Simulation summary

Si vacancy near the pseudomorphic Si0.5Ge0.5/Si(001) interface, 0.7 Å deep in the Si from interface 1, site with 1 Ge and 3 Si bonds by HSE (remark: one site in one model; one charge is only metastable; the defect moves or rebonds away from this site; a nearby site is lower; a lower state of another sort isn't counted; this method missed its lab check) → thermodynamic charge transition level ε(0/-1) referenced to the Si0.5Ge0.5 valence band maximum -0.29 eV, E_c − E(0/-1), Si0.5Ge0.5 1.03 eV, defect level (0/-1) above E_V of silicon 0.22 eV, distance of the (0/-1) trap level below E_C of Si 0.91 eV
interstitial H at the interface between SiO2 and Si0.5Ge0.5(001) strained to the Si lattice, depth 2.1 Å in Si0.5Ge0.5 (interface 1), 2-fold Si coordination for q = +1, 1-fold for q = -1 by HISS (remark: one site in one model; a metastable level in HSE06; includes a wider rearrangement of the stack; the same calculation in HSE06 missed its lab check) → thermodynamic charge transition level ε(+1/0) referenced to the Si0.5Ge0.5 valence band maximum 0.59 eV